## hexagonal silicon carbide (SiC) in P6_3mc, substitutional Ge on the Si site at the Si-core 90° Shockley partial in the basal plane, 4H polytype, Burgers vector 1/3⟨1-100⟩, line along ⟨11-20⟩, glide plane (0001), core structure: glide set, with the double-period reconstruction, one defect per 12.3 Å of line
r²SCAN results
dNN(Ge) at the dislocation core, q = 0: 1.94 angstrom
Löwdin Q(Ge), core site, charge state 0: 0.57 e
distance r from the core center, most stable site, charge state 0: 2.4 angstrom
excess Voronoi volume of its most stable site in the clean dislocation core, for charge state 0: 14.5 %